Compound; Space group; Case; Functional; Remark; Result
splitting of surface-bound SiH₂I₂ into surface-bound SiHI₂ and H on the Co/Si-terminated (100) face of CoSi already carrying 3.4 CO adsorbates per square nanometer; -; surface cell area 1.17 nm²; optB88-vdW//rev-vdW-DF2; "not checked against measurements; an adsorbed state may be short-lived"; reaction energy for separately adsorbed reactants and products 0.05 eV
ZB indium phosphide; -; (Mg_In + P_In) complex, charge -1, C1 symmetry, local vibrational mode: the 9th highest of 14 found about its light atoms, mostly of atoms other than the defect's P and Mg, in a phonon gap; r2SCAN; further local modes may be missing; "fractional contribution to the mode kinetic energy from one P neighbor 2.23 Å from the defect's P 0.40; fractional contribution to the mode kinetic energy from one P neighbor 2.26 Å from the defect's P 0.29; fractional contribution to the mode kinetic energy from one P neighbor 2.28 Å from the defect's P 0.05; mode kinetic energy fraction on the defect P 0.05"
SiH2I adsorbed on Si-terminated CoSi2(111) precovered with 3.4 (EtCp) per nm²; -; 1.49 nm² cell; optB88-vdW//rev-vdW-DF2; "the same calculation in rev-vdW-DF2 missed its lab check on clean surfaces; the layer rearranges into a higher form than its reference, and a lower one may exist; the layer has a lower arrangement that the search missed; the clean surface's cell may differ in width"; change in adsorption energy relative to the clean surface (positive = weaker binding) 0.23 eV
reaction AlH3(N(CH3)3)* → AlH2(N(CH3)3)* + H* on Al-terminated γ-TiAl(110) precovered with 6.6 I per nm²; -; surface cell area 1.37 nm²; optB88-vdW//rev-vdW-DF2; "the same calculation in rev-vdW-DF2 missed its lab check on clean surfaces' barriers; the surface itself rearranges; the layer rearranges into a higher form than its reference, and a lower one may exist; may include a further rebuilding of the surface; any barrier to entering the layer is left out; no saddle was found on the path; the top lies below the separated reactants or products"; barrier along the proposed path, relative to the gas-phase reactant -0.82 eV
hexagonal boron nitride; -; (O_N + V_B) complex, at the measured lattice, charge -1, spin 1/2, about C2v symmetry, nucleus: B with 3 N at 1.43 to 1.45 Å, 3.77 Å from the atom with the most spin, mean of 2 alike; HSE06; in a test radical the isotropic part was over 25% off the all-electron value; "boron-11 hyperfine tensor eigenvalue closest to zero 1.17 MHz; middle ¹¹B hyperfine tensor eigenvalue (ordered by magnitude) 1.49 MHz; ¹¹B hyperfine tensor eigenvalue of largest magnitude 2.93 MHz; core-polarization contribution to the ¹¹B isotropic hyperfine coupling constant -0.13 MHz"
gas-phase dissociative ionization e⁻ + Co(CO)(NO)(NMe3) → Co(CO)(NMe3)⁺ + NO + 2 e⁻; -; -; PBE0-D3(BJ)//ωB97X-D3(BJ); "not checked against measurements; the double hybrid and the other functionals disagree"; Eth (thermochemical, 0 K) 7.42 eV
Ru migration along the coincidence-lattice interface of Cu(111) with Si-terminated 3C-SiC(111); -; coincidence-site match of 13:9 surface cells, θ = 13.9°, SiC strain -1.4%, -1.4%; PBEsol; "the same calculation in r2SCAN missed its lab check; an idealized interface"; relative stability of substitutional Ru (energy above the lowest-energy Ru state there) 0.00 eV
Cl on O's site in amorphous In-Ga-Zn oxide (In:Ga:Zn = 1:3:2); -; at an O site originally bonded to Ga at 1.84 Å, Zn at 1.98 Å, Ga at 2.01 Å, Zn at 2.16 Å; HISS; "a learned potential made the glass; not checked against measurements; one site in one model; a lower form of another sort isn't counted"; Fermi level, counted upwards from the conduction band minimum, at which the ion takes two electrons and parts into a neutral O vacancy and a distant ion (charge +1) -0.24 eV
zinc-blende cadmium telluride; -; point defect F_Te, chemical potentials referenced to the elemental phases; r²SCAN+rVV10 with HSE06 band edges; not checked against measurements; "E_form (EF at midgap) -1.41 eV; ground-state defect charge for EF − EV = Eg/2 1 e"
interstitial H in amorphous In-Hf-O with an In/Hf atomic ratio of 5/1; -; H attached to both In (1.80 Å) and Hf (2.06 Å), 2.34 Å from the closest O, charge state q = -1; r2SCAN; "a learned potential made the glass; this method's wavenumbers just missed their lab check"; "ω_max of H (harmonic) 1755 cm-1; Bader charge of H -0.50 e"
Y-for-Ti substitution in amorphous Ti₄₇N₃₃O₂₀; -; averaged over sites; RPBE on r²SCAN geometries; "not checked against measurements; a learned potential made the glass; sites were chosen for an easy hop of the host's atom"; "binding energy to a neighboring Ti vacancy (positive = attractive) 0.31 eV; barrier to jump into a neighbouring Ti vacancy 0.44 eV; activation energy of the vacancy hop relative to that of Ti itself (difference in barriers minus vacancy binding) -0.82 eV"
amorphous Al2O3 between Mo(110) electrodes; -; "Al atom (bonded to 5 O at 1.80 to 1.99 Å; 5.0 Å into the amorphous Al2O3 from the electrode's outer plane) in a stack"; PBEsol ΔSCF on r²SCAN geometries; "atoms' shifts narrowly missed their lab check; one small model of the interface; the stack has a lower, rebuilt form; the oxide's binding energies are probably too high"; Fermi-level-referenced Al 2p binding energy (calibrated with one measured line) 75.36 eV
gaseous BCl2(NH2); -; name: aminodichloroborane; binary-encounter-Bethe (BEB) theory on G0W0 levels//ωB97X-D3(BJ); not checked against measurements; "electron-impact ionization rate constant (Maxwellian EEDF, Te = 2 eV) 1.8e-16 m³/s; electron-impact ionization rate constant (Maxwellian EEDF, Te = 3 eV) 1.8e-15 m³/s; electron-impact ionization rate constant (Maxwellian EEDF, Te = 5 eV) 1.3e-14 m³/s; electron-impact ionization rate constant (Maxwellian EEDF, Te = 10 eV) 7.5e-14 m³/s"
Hf₀.₂₅Zr₀.₇₅O₂ with the monoclinic P21/c structure, Sr acceptors on 6.25% of the cation sublattice, O-site vacancies (3.12%) providing charge compensation; -; unstressed, disorder represented by a single Zr₂₃Hf₇Sr₂O₆₂ quasirandom cell; r²SCAN+rVV10; -; "O effective coordination number 3.3; mean bond length around O 2.138 angstrom"
intermediate in the aqueous oxidation of the Si-Si bond of Si(OH)3-SiH2CH3 (a cluster model of carbon-doped silicon) by HO2⁻; -; "3 further explicit waters, etchant at 1 mol/L, multistep oxidation; at this point: adduct"; B3LYP-D4/C-PCM; -; Si–Si(leaving group) distance 2.367 angstrom
clean AlN(10-10); -; ordered monolayer of the thiol C2H6S (R-SH → RS* + H*, R = ethyl, H* on a surface anion), packing density 4.32 molecules/nm², 2 per supercell; rev-vdW-DF2; not checked against measurements; "grafting energy per molecule from the vapour onto the ungrafted surface (favourable when negative) -3.05 eV; area-normalised energy of reaction between the uncoated substrate and the vapour (negative when exothermic) -13.2 eV/nm²"
amorphous In-Ga-Zn oxide (In:Ga:Zn = 3:2:1); -; "O atom (bonded to 3 In and 1 Ga; 3.70 Å from the defect) at interstitial H (charge +1; as a hydroxyl; nearest metals Ga at 2.5 Å, In at 2.6 Å, Ga at 2.6 Å, In at 2.7 Å and In at 2.8 Å)"; HSE06 on r²SCAN geometries; "such values missed their lab check; a learned potential made the glass"; ¹⁷O quadrupolar coupling constant C_Q 1.68 MHz
bare Rh(111); -; "O atom (bonded to C; one of 3 alike) of intact adsorbed Co(CO)3(NO), coverage 1.01 per nm²"; r²SCAN+rVV10; at best metastable, as a reacted form is lower; "r(O-C) 1.17 angstrom; z − z(top heavy atom of the adsorbate-free surface) 2.9 angstrom"
SiH₂I₂ + CH₃C(O)OH → SiHI₂OC(CH₃)(O) + H₂ TS (protolysis, gas phase); -; via the spin-singlet route; ωB97X-D3(BJ); -; "incipient H–H bond length 0.99 angstrom; MBO of the forming H–H bond 0.43"
cyclo[C(CHCH2)CHCHCHCH] adsorbed on Ni-terminated δ-Ni2Si(100) (axes b < a < c) precovered with 15.3 Si per nm²; -; surface cell area 1.05 nm²; rev-vdW-DF2; -; "minimum adsorbate–surface C–Si distance 1.94 angstrom; longest carbon-carbon bond length in the adsorbate 1.54 angstrom"
intermediate in the aqueous cleavage of the Si-O bond of SiH2(SiH3)-OH (a cluster model of silicon) by OH⁻; -; "3 further explicit waters, etchant at 1 mol/L, associative path; at this point: adduct"; B3LYP-D4/C-PCM; -; Si(central)–O(leaving) bond length 1.849 angstrom
reaction Pt(CH3)3Cp(g) + 8 H2O(g) → Pt(s) + 8 CO(g) + 15 H2(g); -; -; ωB97M(2) with measured sublimation enthalpies; the same calculation in ωB97M-V missed its lab check; ΔHr at 298 K 8.74 eV
rearranged form of bare β-Si3N4(0001); -; one impact of a neutral 50 eV Ar atom, incident along the normal, on a line that passes 0.67 Å from N 0.5 Å below the top and 1.64 Å from Si 0.9 Å below the top, slab at 0 K, depths below the host's highest atom, negative above it; r²SCAN molecular dynamics; one trajectory, not a mean; ΔE_pot(t = 494.5 fs) 8.11 eV
HfF₄(s); C2/c; etch reaction HfF4(s) + 2 NH3(g) → HfF2(NH2)2(g) + 2 HF(g); HSE06-D3(BJ)//r²SCAN+rVV10; only r2SCAN+rVV10 has a lab check's verdict; total reaction energy per atom removed 4.64 eV
Ge(110) surface with all other sites capped by H; -; "band of the antisymmetric Ge-B stretch of BH2 bonded to two Ge (mixed with the motion of the slab's own bonds; one mode per cell) at the reacting site after the step B2H6(g) → BH3* + BH3(g) (at two bonded surface atoms (bare Ge and bare Ge)), cell area 1.4 nm²"; r²SCAN+rVV10; "not checked against measurements; the product may have lower forms"; infrared intensity I⊥ (per cell, field perpendicular to the surface plane) 0.7 km/mol
the aqueous oxidation of the Ge-H bond of GeH(SiH3)2-H (a cluster model of SiGe) by H2O2 with HCl; -; 3 further explicit waters, etchant at 1 mol/L, its parts already together, one-step oxidation; LC-ωPBE-D3(BJ)/SMD//B3LYP-D4; "this method missed its lab check; the change with temperature is unreliable; B3LYP-D4 and ωB97M-V disagree, so the saddle may be misplaced; ωB97M-V's barriers for Ge and SiGe are far above those from measured etch rates"; per-bond log10 TST rate (rate in s⁻¹) for 1 M preassociated etchant at T = 80 °C -10.6
inward diffusion of F at the Pd(111) surface; -; 1.7 F atoms/nm², from its most stable site on the surface to that 2.15 to 4.3 Å deep; rev-vdW-DF2; "not checked against measurements; the saddle leads to a state with a displaced host atom"; "ZPE-uncorrected overall barrier 3.78 eV; ΔE_ZPE (transition state minus initial state) 0.01 eV; pre-exponential factor at 300 °C 9.7e+11 s⁻¹"
amorphous Ga-Zn mixed oxide with a molar Ga-to-Zn ratio of 2:1; -; "H atom (neighbours Ga at 1.63 Å (which has 3 O), Zn at 1.87 Å (3 O); nearest O at 2.77 and 2.81 Å) at an O vacancy holding one H (charge 0; as H on metal; the missing O was bonded to 2 Ga and 1 Zn; nearest metals Zn at 1.7 Å, Ga at 1.8 Å, Ga at 2.2 Å, Zn at 3.8 Å and Zn at 3.8 Å)"; r2SCAN; "a learned potential made the glass; the structure isn't a minimum in HSE06; it may ionize in a larger cell; this form is never the stable one in HSE06"; s contribution to the local spin moment in the PAW sphere 0.008 electrons
clean (2×2) adatom-reconstructed Si(111) surface, with rest atoms, after uptake of 2.6 Br atoms/nm²; -; removal of one surface atom as SiBr(g), 1.53 nm² surface cell; RPBE//r²SCAN+rVV10; "not checked against measurements; an upper bound"; removal energy at the easiest site found, with any ligands taken from the surface 3.90 eV
the gas-phase protolysis Sn(N(CH3)2)4 + N2H4 → Sn(N(CH3)2)3(NH2NH) + HN(CH3)2; -; -; ωB97M-V//ωB97X-D3(BJ); -; "heat of reaction ΔH at 298 K 3.5 kJ mol⁻¹; reaction Gibbs energy ΔrG at 100 °C and 1 bar -8.5 kJ mol⁻¹; reaction Gibbs energy ΔrG at 200 °C and 1 bar -11.8 kJ mol⁻¹; reaction Gibbs energy ΔrG at 300 °C and 1 bar -15.1 kJ mol⁻¹; reaction Gibbs energy ΔrG at 400 °C and 1 bar -18.3 kJ mol⁻¹"
surface reaction O₃* → O₂* + O* over Ir(111) at a Me-amd coverage of 2.5 per nm²; -; 1.61 nm² cell, Me-amd: N,N'-dimethylacetamidinate; optB88-vdW//rev-vdW-DF2; "the same calculation in rev-vdW-DF2 missed its lab check on clean surfaces' barriers; an adsorbed state may be short-lived; no saddle was found on the path"; maximum of the proposed path's energy profile (separately adsorbed products set to zero) 2.15 eV
pristine Ru(0001) slab; -; "band of the in-plane vibration of H bonded to three Ru (mixed with the bend of CH bonded to two C and Ru; the lower in wavenumber of 2 such; 2 modes per cell) at the reacting site before the step C5H5* + H* → CpH (earlier: CpH dissociates at a bond to H), cell area 1.0 nm²"; r²SCAN+rVV10; such values missed their lab check in r2SCAN+rVV10; "intensity-weighted band center in the harmonic approximation 885 cm-1; harmonic wavenumber after deuteration (H → D) 650 cm-1"